compound	system	functional	remark	result
V_O + NH complex near the a-HfO2/a-InGaZn4O7 interface	0.6 Å into the a-InGaZn4O7 from interface 1	TASK	one site in one model; a metastable level in HSE06; the passivant doesn't stay bonded at the defect; includes a wider rearrangement of the stack; an unsure charge correction; the same calculation in HSE06 missed its lab check	ε(+5/+4) − E_VBM, a-InGaZn4O7 1.14 eV
C_O with added H near the a-Al2O3/a-InGaZn4O7 interface	0.3 Å into the a-Al2O3 from interface 1	TASK	one site in one model; a metastable level in HSE06; includes a wider rearrangement of the stack; the same calculation in HSE06 missed its lab check	ε(+4/+3) − E_VBM, a-InGaZn4O7 0.11 eV; ε(+3/+2) − E_VBM, a-InGaZn4O7 2.11 eV